Within LAK, Al<sub>5</sub>Zn in #187 is found to have an electronic density of states near the Fermi level (within about 0.2 eV) of 0.344 states/eV per atom.
Ga<sub>2</sub>AlN<sub>2</sub>P in #156 (+2% biaxial strain in the (11-20) plane) was studied in HSEsol, where its electronic density of states near the Fermi level (within about 0.2 eV) equals 0.044 states/eV per atom.
Sr<sub>2</sub>Au<sub>2</sub>ZnSi<sub>5</sub> in #38 (-0.5% uniaxial strain along [100]) was studied in r2SCAN+SOC, where its electronic density of states near the Fermi level (within about 0.2 eV) equals 0.345 states/eV per atom, its strain energy equals 0.143 meV/atom and its σ (uniaxial, tension positive) equals -0.384 GPa.
MgRuSi<sub>2</sub>O<sub>6</sub> in #12 was studied in DFT (r2SCAN), where its electron effective mass m* equals 2.84 m₀.
Within r2SCAN0, silver gallium selenide in #115 is found to have a computed direct band gap of 1.830 eV. When AgGaSe2 (I-42d) is measured, the band gap is 1.83 eV (direct).
TlInS in #63 (-2.4% biaxial strain in the (001) plane) was studied in optB88-vdW, where its electronic density of states near the Fermi level (within about 0.2 eV) equals 0.188 states/eV per atom.
Within r2SCAN+rVV10, RbInO2 in R-3m (remark: doubtful) is found to have a hole effective mass (harmonic mean over directions) of 1.326 m₀.
PtSiS in Pca21 was studied in HLE17, where its hole effective mass (harmonic mean over directions) equals 0.525 m₀.
VGeP in #129 was studied in RPA@r2SCAN, where its ΔH<sub>f</sub> equals -0.3 eV/atom.
Within DFT (PBEsol), Zn3SSeTe in Imm2, no. 44 is found to have a computed E<sub>gap</sub> of 1.1 eV.
Within HSE06+BSE, lead aluminate in #182 is found to have a binding energy E<sub>b</sub> of the lowest-energy direct exciton of 0.627 eV, an optical gap (lowest bright exciton) of 3.940 eV and a refractive index at 589 nm including excitonic effects of 2.177. In the lab, PbAl2O4 (phase not stated) shows a refractive index of 1.85 (at 589 nm, along c).
CsGaSe<sub>2</sub> in #5 was studied in hybrid DFT (HSE06), where its computed direct band gap equals 3.451 eV.
Pt6AlGe in I-42m was studied in DFT (PBEsol) (remark: without LO-TO splitting), where its highest optical phonon frequency at Γ equals 309 cm-1.
Within MACE-MPA-0 (machine-learned potential), LaInOTe2 in Pca21 (on the lattice of LaGaOTe2) is found to have a maximum phonon frequency at Γ (simulation cell) of 447.3 cm-1.
Au3Zn in P-6m2 was studied in DFT (PBEsol), where its mean ρ<sub>0</sub> × λ over crystal directions equals 9.484 10⁻¹⁶ Ω m², its basal-plane ρλ equals 8.794 10⁻¹⁶ Ω m², its (ρλ)_c equals 11.25 10⁻¹⁶ Ω m², its Hill-averaged Poisson ratio equals 0.416, its longitudinal wave velocity of the polycrystalline aggregate equals 3.398 km s⁻¹ and its aggregate shear-wave velocity V<sub>S</sub> equals 1.287 km s⁻¹.
Within SOGGA, CsKPdGe2 in P-6m2, no. 187 is found to have a computed direct band gap of 0.373 eV.